Computed values

## MoH2Cp2 adsorbed on Mo(110) precovered with 11.4 O per nm², 1.75 nm² cell
RPBE//rev-vdW-DF2 results
remark: the same calculation in rev-vdW-DF2 missed its lab check on clean surfaces; the layer has a lower arrangement that the search missed
adsorption energy E_ads (negative = bound): 0.61 eV